Crystal, Space group, System, Functional, Remark, Principal component of A(¹⁷⁷Hf) with the smallest absolute value [MHz], ¹⁷⁷Hf HFC principal value A_ii (second largest in magnitude) [MHz], Largest-magnitude principal value of the ¹⁷⁷Hf hyperfine tensor [MHz]
monoclinic HfO2, P21/c, "S on O's site next to S on O's site, charge -1, spin 1/2, on the O site with 3 Hf at a mean 2.08 Å and the O site with 3 Hf at a mean 2.08 Å, about C1 symmetry, nucleus: Hf with 7 O at 2.04 to 2.20 Å, 4.02 Å from the atom with the most spin", HSE06 hybrid DFT, "hardly checked against measurements for such a metal; the orbital term is left out, and may be large; the isotropic part lacks core polarization", 31.4, 33.4, 34.4